Computed values

1. Gd2CoZnAs2O2 [P-4m2]: r²SCAN shifted to the HSE06 gap no(589 nm) 4.02, refractive index along the c axis at 589 nm 3.07
2. orthorhombic La3BiS6 [Cmc2_1]: r²SCAN+rVV10 shifted to the HSE06 gap refractive index at 589 nm for light polarized along a 2.70, refractive index n along [010] at λ = 589 nm 2.90, refractive index along the c axis at 589 nm 2.98
3. monoclinic LiY2AgSe4 [P2/m]: r²SCAN shifted to the HSE06 gap refractive index along a* (λ = 589 nm) 2.67, refractive index along the c axis at 589 nm 2.81, refractive index n along [010] at λ = 589 nm 2.81
4. Na2LaBiSe4 [P2/m]: r²SCAN+rVV10 shifted to the HSE06 gap refractive index approximately perpendicular to (001) at a wavelength of 589 nm 2.88, refractive index at 589 nm in a direction 6° from the a axis 3.11, refractive index n along [010] at λ = 589 nm 3.20
5. tetragonal Rb2SiCl5F [I4mm]: r²SCAN+rVV10 shifted to the HSE06 gap no(589 nm) 1.69, refractive index along the c axis at 589 nm 1.66
6. monoclinic KCuBr2F [P2_1/m]: r²SCAN+rVV10 shifted to the HSE06 gap refractive index n for 589 nm light polarised nearly normal to the b–c plane 1.91, n at 589 nm along the indicatrix axis 5° from the crystallographic c axis 2.10, refractive index n along [010] at λ = 589 nm 2.73
7. Ba3ZnSi2 [P21/c]: r²SCAN shifted to the HSE06 gap refractive index along a* (λ = 589 nm) 3.58, refractive index n along [010] at λ = 589 nm 3.52, refractive index along the c axis at 589 nm 3.58
8. MgMn2O(PO4)2 [Pnma]: r²SCAN+U shifted to the HSE06 gap refractive index at 589 nm for light polarized along a 1.92, refractive index n along [010] at λ = 589 nm 2.06, refractive index along the c axis at 589 nm 1.88
9. orthorhombic CsCuHgF6 [Imma]: r²SCAN shifted to the HSE06 gap refractive index at 589 nm for light polarized along a 1.85, refractive index n along [010] at λ = 589 nm 1.75, refractive index along the c axis at 589 nm 1.75
10. monoclinic Sr2ScCrO6 [C2/m]: r²SCAN+U shifted to the HSE06 gap n at 589 nm along the indicatrix axis 15° from the crystallographic c axis 2.00, refractive index n along [010] at λ = 589 nm 2.04, refractive index at 589 nm in a direction 51° from the a axis 2.57
11. rhombohedral indium(III) bromide [R-3]: r²SCAN+rVV10 shifted to the HSE06 gap no(589 nm) 2.08, refractive index along the c axis at 589 nm 2.06
12. monoclinic Hg(PF6)Cl [C2]: r²SCAN+rVV10 shifted to the HSE06 gap refractive index along a* (λ = 589 nm) 1.54, refractive index n along [010] at λ = 589 nm 1.60, refractive index along the c axis at 589 nm 1.93